Si, Pt_Si-Hᵢ pair, charge 0, spin 1/2, about Cs symmetry, nucleus: Si with 3 Si at 2.35 to 2.37 Å and 1 Pt at 2.38 Å, 2.38 Å from the atom with the most spin by PBEsol on HSE06 geometries → ∫(ρ↑ − ρ↓) dV over the atom's Voronoi cell 0.020 electrons